Within DFT (r2SCAN), a (0001) slab of barium strontium tantalum oxide (Ba3Sr2Ta4O15) in P-3m1, #164 is found to have a surface energy per unit area of 0.91 J/m2.

A (110) slab of calcium palladium arsenide (Ca3Pd4As4) in Pmmm, #47 was studied in DFT (r2SCAN), where its surface energy per unit area equals 0.93 J/m2.

Within r2SCAN+rVV10, the (111) surface of Bi24PdTe23Se24 in P1 (remark: may be polar) is found to have a surface energy per unit area of 0.36 J/m2.

Within DFT (r2SCAN), a (010) slab of Y4BSe3 in Cmmm, #65 is found to have a surface energy per unit area of 0.74 J/m2.